Calculated properties

Q: What does PBEsol give for tetragonal Nb₅Mo₃ (P4/mmm, no. 123) (uniaxially strained by -2.4% along [001], zero transverse strain)?
A: The average DOS within approximately ±0.2 eV of the Fermi level is 0.752 states/eV per atom, the E_strain is 12.05 meV per atom and the axial stress under uniaxial loading (tensile positive) is -9.421 GPa.

Q: What does HSE03 give for orthorhombic Pd₃Al (Cmmm, no. 65) (with the lattice vectors of Ni₃Al)?
A: The average DOS within approximately ±0.2 eV of the Fermi level is 0.270 states/eV per atom.

Task: estimate the PBEsol result for rhombohedral Sc₃Ir₄Zn (R3̄m, no. 166).
Answer: average DOS within approximately ±0.2 eV of the Fermi level 0.365 states/eV per atom

Q: What does WC give for monoclinic Ag₄Au₅Zn (P2/m, no. 10)?
A: The average DOS within approximately ±0.2 eV of the Fermi level is 0.281 states/eV per atom.

Task: estimate the PBEsol result for MgY2 (I4/mmm) (on the lattice of MgLa2).
Answer: average DOS within approximately ±0.2 eV of the Fermi level 1.643 states/eV per atom, average band velocity magnitude at EF 1.831 10⁵ m/s, polycrystalline shear modulus in the Voigt-Reuss-Hill approximation 20.13 GPa, Young's modulus E in the Hill approximation 48.94 GPa, c11 42.97 GPa and c12 21.00 GPa

Q: What does r²SCAN-L give for tetragonal ordered ZrCuGe₀.₅Si₀.₅Sb (P4̄m2, no. 115)?
A: The average DOS within approximately ±0.2 eV of the Fermi level is 0.205 states/eV per atom.

Task: estimate the WC result for hexagonal YRu (P6₃/mmc, no. 194).
Answer: average DOS within approximately ±0.2 eV of the Fermi level 0.430 states/eV per atom and average band velocity magnitude at EF 6.448 10⁵ m/s

Q: What does SG4 give for monoclinic Pt₃Se₄ (C2/m, no. 12)?
A: The average DOS within approximately ±0.2 eV of the Fermi level is 0.425 states/eV per atom.